DFT results

| crystal | space group | system | experiment | method | remark | calculated band gap [eV] |
|---|---|---|---|---|---|---|
| USn3 | P4/mmm, #123 | +4.5% biaxial strain in the (110) plane, other dimensions held | unstrained USn3 (Pm-3m): band gap = 0 eV (a metal, no gap) | HSE | - | 0.00 |
| Rb2AlGaS4 | C2, #5 | - | - | LDA | doubtful: this method may have relaxed the cell to another structure than the given one | 3.03 |
| WRu2Ni3Al4 | P4mm | - | - | HSE | - | 0.00 |
| InGa6P4As3 | R3m | - | - | GGA-PBEsol | - | 0.75 |
| Pb5CdSe3Te3 | P3m1, #156 | -4.5% biaxial strain in the (11-20) plane | - | rev-vdW-DF2 | - | 0.27 |
| murchisite (Cr5S6) | P-31c, #163 | - | - | r²SCAN | not the ground state | 0.00 |
| PbTe | P6_3/mmc, #194 | +1% uniaxial strain along [0001] | unstrained PbTe (phase not stated): band gap = 0.32 eV (290 K, direct, at L point) | GGA-PBEsol | - | 0.00 |
| HfZrPdS6 | P1, #1 | +1% biaxial strain in the (010) plane | - | r2SCAN+D3(BJ) | - | 0.93 |
| Sn2NbVO8F2 | Cm, #8 | - | - | r²SCAN | - | 3.62 |
| Zr2MnIr2NiAl2 | P-4m2, #115 | - | - | GGA-PBEsol | - | 0.00 |
| SrLaPSe | R3m, #160 | - | - | HSE | - | 1.60 |
| Li3BiO4 | P2/c | - | - | HSE | - | 3.21 |
| V3GeN | Cmcm, #63 | +2.4% biaxial strain in the (001) plane | - | r²SCAN | - | 0.00 |
| CeCO | C2/m | - | - | HSE | - | 0.00 |
| GeSe | I4/mmm | - | GeSe (orthorhombic): band gap = 1.2 eV (approximate value) | TASK | - | 0.19 |
| Ti4InPbN2 | P-6m2, #187 | - | - | optB88-vdW | - | 0.00 |
| Ta2Zn | Fmmm | - | - | SG4 | - | 0.00 |
| H4MnSb3NS6 | R3, #146 | - | - | HISS | - | 2.62 |
| UAg2Si2 | I4/mmm, #139 | - | - | HSE | - | 0.00 |
| PtSe2 | Pnnm, #58 | - | PtSe2 (1T, P-3m1): band gap = 0.62 eV (film, bilayer, scanning tunneling spectroscopy) | r2SCAN+SOC | - | 0.00 |
| Ti4Mo | I4/m | +1.5% uniaxial strain along [100] | - | WC | - | 0.00 |
| YGaI2Cl2 | P-1, #2 | +2% biaxial strain in the (001) plane | - | DD-r2SCANH | - | 3.53 |
| NaBeAs | P6_3/mmc, #194 | +2% biaxial strain in the (10-10) plane, other dimensions held | - | HSE | - | 1.93 |
| NaBaCdSb | F-43m, #216 | - | - | r2SCANh+SOC | - | 0.96 |
| Pd6CuAuIn2 | P-1, #2 | +1.6% biaxial strain in the (001) plane, other dimensions held | - | HSE | - | 0.00 |
| CoIn2 | Fddd, #70 | - | - | HSE12s | - | 0.00 |
| ordered Cd0.5Zn0.5S | Amm2, #38 | - | - | HSE | - | 0.98 |
| Ag2FeCuP2O8 | P-4, #81 | +3% uniaxial strain along [001] | - | HSE | doubtful: it relaxed to a cell whose proportions differ from the given one's by over 8% | 1.41 |
| Bi3SbO2S4 | Cm, #8 | - | - | LDA | - | 1.20 |
| Sr2CaAl7 | P-4m2, #115 | - | - | GGA-PBEsol | - | 0.00 |
| YMnFeSi2 | F222 | at 3 GPa | - | GGA-PBEsol | - | 0.00 |
| SrLaVO4 | Cmcm, #63 | - | - | PBEsol+DMFT | - | 0.00 |